CsTl(HF2)2 in I422; r²SCAN; ab-plane effective electron mass: 1.2 m₀; electron effective mass along c: 1.7 m₀
monoclinic GaScI4 in C2/m, monoclinic; r2SCAN+rVV10; electron effective mass along the b axis: 0.49 m₀; effective electron mass at 28° to the ab-plane normal: 27 m₀
monoclinic C18H18O6Zn in C2, monoclinic; r2SCAN+rVV10; electron effective mass along the b axis: 2.0 m₀; effective electron mass at 15° to the ab-plane normal: 17 m₀
triclinic C12H10Br4 in P-1, triclinic; r2SCAN+rVV10; electron effective mass at 26° from [11−1]: 2.4 m₀; electron effective mass at 8° from [111]: 6.9 m₀; electron effective mass at 7° from [1−10]: 17 m₀